Computed values

- KMgHF2 in Pmma: r2SCAN ε_elec from r2SCAN 2.33
- TlAgZn2As2Se4S2 in I222: r2SCAN cohesive energy Ec 2.92 eV/atom
- BiTiSe2 in R-3m: r2SCAN+rVV10 ħω_p,a 5.04 eV, ωp,b 5.04 eV, plasma frequency for light polarized along c 2.41 eV, ωp (maximum over directions) 5.04 eV
- Mn3Co4Ge6 in Cmm2: r2SCAN ρ 8.06 g cm⁻³, energy relative to competing phases 118 meV/atom, cohesive energy Ec 4.07 eV/atom, density of states at the Fermi level 0.28 per eV per atom